DFT results

Task: estimate the PET-OMAD-S (machine-learned potential) result for Hg$_6$TeS$_2$Se$_3$ (C2).
Answer: formation energy -0.2 eV per atom

Q: What does GLLB-SC give for ordered Mg$_{0.5}$Zn$_{0.5}$HfO$_3$ (R3) (-0.8% biaxial strain in the (0001) plane)?
A: The mean electron effective mass is 0.49 electron masses.

Q: What does r2SCAN+rVV10 give for Sc3YAlN5 (R3m)?
A: The formation energy is -2.0 eV per atom.

Q: What does r2SCAN give for Mg2Pb (Fm-3m) (remark: doubtful: the gap is so narrow that the bands may be crossed or inverted)?
A: The calculated smallest direct gap is 0.566 eV.